DFT results

Calculations on the gas-phase reaction [GeBr2]2 → 2 GeBr2 with PBE0-D3(BJ) (remark: not checked against measurements) yield a ΔH_diss at 298 K of 87.1 kJ mol⁻¹ and an entropy of reaction at 298 K and 1 bar of 171 J/(mol K). With ωB97X-D3(BJ), we obtain for the gas-phase protolysis CoCp2 + N2H4 → Co(NH2NH)Cp + CpH a molar activation entropy from infinitely separated reactants along the doublet reaction path at 1 bar and 298 K of -160.2 J/(mol K) and a ΔE_ZPE (doublet TS minus separated reactants) of -3.2 kJ mol⁻¹. Calculations on a C atom (bonded to H, 2 C and Ir; C-C 1.42 to 1.44 Å, C-Ir 2.28 Å; one of 2 alike) of gaseous (1,5-cyclooctadiene)(ethylcyclopentadienyl)iridium (Ir(EtCp)(cod)) (one molecule in free space) with r2SCAN+rVV10 yield a C-H bond distance of 1.08 angstrom. Calculations on the Σ19 (331)[1-10] symmetric tilt grain boundary in fcc Cu with LAK + Landauer transport (remark: the same calculation in r2SCAN missed its lab check) yield a RA of 0.265 fΩ m², a ⟨R⟩, average electron reflection probability of 23.4 % and a conductance per area from the Landauer formula of 0.8839 ×10¹⁵ S/m². With ωB97M-V//r2SCAN+rVV10, we obtain for AlMe2Cl adsorbed on α-cristobalite SiO2(101) with 4.9 Si-CH3 per nm² (not dissociated, surface concentration 0.61E14 cm-2) (remark: not checked against measurements; counts from the monomer, though the vapour can be largely dimers) an adsorbate binding energy Eb (more negative = stronger binding) of -0.53 eV. With ωB97X-D3(BJ), we obtain for gaseous Mo(CO)4(N2)⁺ (doublet, cation of: tetracarbonyl(dinitrogen)molybdenum) a shortest centre–ligand Mo–C bond distance of 1.994 angstrom, a longest center-to-ligand Mo–C distance of 2.110 angstrom, a center-to-ligand Mo-N separation of 2.220 angstrom, a smallest angle subtended at molybdenum by two bonded carbon atoms of 84 degrees, a θ_max(C–Mo–C) of 179 degrees and a smallest ∠(C–Mo–N) of 88 degrees. Calculations on amorphous indium gallium zinc oxide (In:Ga:Zn = 1:2:1 in atomic ratio) with interstitial fluorine (fluoride site at q = -1, F–Ga bond lengths 1.97 and 2.02 Å, Fermi level at the CBM, referenced to ½F₂) with HISS (remark: a learned potential made the glass; not checked against measurements; one site in one model) yield a formation energy at charge -1 of -4.05 eV. With RPBE//r2SCAN+rVV10, we obtain for the etch step *HfCl + HCl(g) → *HfCl-Cl + H (on 1 O) (HCl splitting its H-Cl bond; once the site has reacted with 1 HCl) on bare monoclinic HfO2(-111) (1.31 nm² cell) (remark: not checked against measurements; a higher saddle may lie on the way; a lower path may exist; the saddle covers only a later part of the step) a reaction barrier with respect to the path's starting point of 0.72 eV and an ETS relative to the separated reactants of 0.20 eV. Calculations on the gas-phase reaction Sc(MeCp)3 → Sc(cyclo[C(CH2)CHCHCHCH])(MeCp) + cyclo[C(CH3)CHCH2CHCH] with RPBE//PBE0-D3(BJ) (remark: the same calculation in ωB97M-V missed its lab check on main-group barriers; a bond opens before this saddle, over an unknown barrier) yield a ΔH‡ at 298 K for one step of 143.8 kJ mol⁻¹. With r2SCAN+rVV10, we obtain for a N3≡Ga• dangling bond near the Al₂O₃/Al₀.₂₅Ga₀.₇₅N(0001) interface (0.9 Å into the Al0.25Ga0.75N from interface 1, the Ga face, (0001), of Al0.25Ga0.75N against Al2O3, total charge 0, reaction: Ga-H + HF → Ga-F + H2) (remark: one path at one site in one model; an end point may not be fully relaxed; not checked against measurements) an initial-state energy relative to the isolated neutral passivated site and gas-phase HF of 0.21 eV, a transition-state energy relative to the isolated neutral passivated site and gas-phase HF of 0.46 eV and a reaction energy from isolated reactants to isolated products of -1.12 eV. Calculations on an In atom (bonded to 5 O and 1 H; to 5 O without the defect; 2.21 Å from the defect) at interstitial H (charge -1; as H on metal; nearest metals Ga at 1.6 Å, In at 2.2 Å, Zn at 2.5 Å, In at 3.4 Å and Ga at 3.5 Å) in amorphous In-Ga-Zn oxide (In:Ga:Zn = 1:1:4) with HSE06 on r2SCAN geometries (remark: such values missed their lab check, which had only other elements; a learned potential made the glass; usually not the lowest form at this charge; includes a lasting rearrangement of the glass) yield an indium-115 quadrupolar coupling C_Q of -216 MHz. With HSE06, we obtain for wurtzite AlN with Y on 8.33% of the cation sites, with the dopants filling adjacent basal planes in turn (stress-free, Al44Y4N48 cell) (remark: the same calculation in r2SCAN+rVV10 missed its lab check) an in-plane optical dielectric constant (perpendicular to c) of 4.40 and a high-frequency dielectric constant parallel to the c axis of 4.49. With PBEsol on r2SCAN+rVV10 geometries, we obtain for Sn-doped anatase TiO₂ (1 Sn replacing Ti per 8 f.u.) (P4̄2m film, (101) orientation, biaxial strain of 0%, with a, b, c as in ideal anatase) (remark: not checked against measurements) an avg. Ti Born effective charge (BEC, aa component) of 6.35 e, a mean titanium dynamical effective charge along the b axis of 6.35 e, a mean Ti Born charge Z* parallel to the c axis of 5.52 e, an avg. Sn Born effective charge (BEC, aa component) of 4.74 e, a mean tin dynamical effective charge along the b axis of 4.74 e and a mean Sn Born charge Z* parallel to the c axis of 4.82 e. Calculations on the germanium–vacancy pair moving on the silicon sublattice in cubic NiSi₂ (Fm3̄m) (path: the lowest for long-range travel) with r2SCAN (remark: not checked against measurements) yield a migration barrier of 1.43 eV, a migration volume ΔVm = ∂Em/∂P of 3.0 Å3, a strain derivative of the migration barrier for biaxial strain in the (001) plane (tensile positive), minimum over orientations of -36 meV/%, a strain derivative of the migration barrier for biaxial strain in the (001) plane (tensile positive), maximum over orientations of 5 meV/%, a minimum strain derivative of the migration barrier over orientations, uniaxial stress along [100] (tensile strain positive) of -19 meV/% and a maximum strain derivative of the migration barrier over orientations, uniaxial stress along [100] (tensile strain positive) of 4 meV/%. Calculations on solid Ga2(C4H7O3)2(Me)4 (C4H7O3 has SMILES COC(=O)C(C)[O-]) (2 formula units per primitive cell of the P21/c molecular crystal) with rev-vdW-DF2 (remark: this method missed its lab check on differences between like compounds; melting and decomposition are ignored; this method overstates metal-organics' vapor pressures, on average over tenfold; this functional's sublimation energies depend on the pseudopotentials) yield a log10(p_vap/Pa) at 25 °C of -3.5, a log10(p_vap/Pa) at 75 °C of -0.4, a log10(p_vap/Pa) at 125 °C of 2.1, a log10(p_vap/Pa) at 175 °C of 3.9 and a temperature giving 1 Torr saturation vapor pressure over the solid of 400 K. Calculations on interstitial He in HfZrO4 (Pc) (an ordered alloy, in the lowest form on its migration path) with HSE06 (remark: a rival form or path lies close; not checked against measurements) yield a minimum principal component of the elastic dipole tensor for q = 0 (positive = expansive) of 4.1 eV, a P2 (q = 0), elastic dipole tensor eigenvalue with P1 ≤ P2 ≤ P3 (positive for expansion) of 5.7 eV and a highest principal component of the elastic dipole tensor, P_max (charge state 0, positive for expansion of the host) of 7.3 eV. With transition-state theory on rev-vdW-DF2//r2SCAN+rVV10, we obtain for the reaction GeH4(g) → GeH3* + H* (dissociative adsorption) at the two atoms of one dimer (bare Si and bare Si) on clean strained Si(001)-(2×1), ε∥ = −1.5% (2.29 nm² simulation cell) (remark: r2SCAN+rVV10 missed its lab check on barriers) a log₁₀ of the rate of crossing the barrier from the gas, per free site, in s⁻¹, at p = 1 Torr and T = 400 °C of 2.5, a log₁₀ of the rate of crossing the barrier from the gas, per free site, in s⁻¹, at p = 1 Torr and T = 600 °C of 2.7, a log₁₀ of the rate of crossing the barrier from the gas, per free site, in s⁻¹, at p = 1 Torr and T = 800 °C of 2.8, a log₁₀ of the rate of crossing the barrier from the gas, per free site, in s⁻¹, at p = 1 Torr and T = 1000 °C of 2.9, a lg(k/s⁻¹), adsorbed state → TS, at 400 °C of 9.3 and a lg(k/s⁻¹), adsorbed state → TS, at 600 °C of 10.0. With ωB97M-V//ωB97X-D3(BJ), we obtain for the gas-phase dissociation GaF3(thf) → GaF3 + THF (thf: tetrahydrofuran) (remark: not checked against measurements) a bond strength (BDE, 0 K) of 1.43 eV. Calculations on Ta at the coincidence interface of Mo(110) with N-terminated WC-type TaN(0001) (one solute atom per 1.05 nm², matched at 15:14 surface cells, rotated by 0.4°, TaN strained by 1.4% and -0.7%) with r2SCAN (remark: this method missed its lab check; an idealized interface, with no sites tried inside the TaN; the fracture surfaces are metastable) yield a change in ideal work of separation per segregant atom, Rice-Wang thermodynamic model, segregant on the Mo fracture surface (negative if embrittling) of 0.54 eV and a solute-induced change in work of separation, with the solute on the Mo side after fracture of 0.08 J/m^2. With r2SCAN+rVV10//rev-vdW-DF2, we obtain for the reaction Si3H8* → SiH3SiH2* + SiH3* on Si-terminated C54-TiSi2(111) precovered with 10.3 Cl per nm² (periodic surface cell of 1.36 square nanometres) (remark: the same calculation in rev-vdW-DF2 missed its lab check on clean surfaces' barriers; the layer has a lower arrangement that the search missed; the saddle has no imaginary mode on a rigid slab; the surface itself rearranges; counts from the reactant's rearranged layer; the top may be too high, as its layer is in a higher form than the reactant's; may include a further rebuilding of the surface) an ETS − E(gas-phase reactant) of 2.31 eV. Calculations on carbon at the silicon position next to a missing silicon atom (CSi–VSi) in zinc blende SiGe (an ordered alloy, charge -1, spin 1/2, about Cs symmetry, nucleus: Ge with 3 Si at 2.41 to 2.44 Å, with the most spin, mean of 2 alike) with DD-PBE0 on HSE06 geometries (remark: the ground state is unsure; may be spin-contaminated) yield a net spin within the atom's Voronoi cell of 0.218 electrons. With LAK on r2SCAN geometries, we obtain for an O atom (bonded to 1 In, 1 Ga and 2 Zn; 3.10 Å from the defect) at interstitial H (charge -1; as a hydroxyl; nearest metals Ga at 2.6 Å, Zn at 2.6 Å, Zn at 2.7 Å, In at 3.0 Å and Ga at 3.2 Å) in glassy InGaZnO₄ (remark: such values missed their lab check; a learned potential made the glass; it may ionize in a larger cell; metals trap two of the electrons, and in HSE06 such forms are almost never as stable as charge +1; includes a lasting rearrangement of the glass) a ¹⁷O quadrupolar coupling constant C_Q of -2.63 MHz. Calculations on gaseous SiHBr3⁻ (doublet, anion of: tribromosilane) with ωB97X-D3(BJ) yield a minimum Hirshfeld spin population on any Br atom of 0.07 and a highest bromine atomic spin population (Hirshfeld) of 0.20. With r2SCAN+rVV10, we obtain for a surface Ru atom (bonded to 6 Al and 4 Ru, and to Cl of the adsorbate; 0.1 Å above the adsorbate-free surface's top heavy atom; one of 4 alike) beside reacted Cl2 (split into 2 × Cl (on Al and Ru)) on bare (110) face of RuAl (coverage = 1.00/nm2) (remark: other products may be lower) a smallest bonded Ru–Al distance of 2.52 angstrom, a Ru-Al bond length (max) of 2.72 angstrom, a length of the shortest ruthenium–ruthenium bond of 2.94 angstrom, a longest Ru–Ru bond length of 3.04 angstrom and a Ru–Cl bond length to the adsorbate of 2.46 angstrom.